{"compound": "Na3Ca3NiAs4", "space_group": "P63mc", "method": "PBE", "net magnetic moment μ [μB/atom]": 0.00}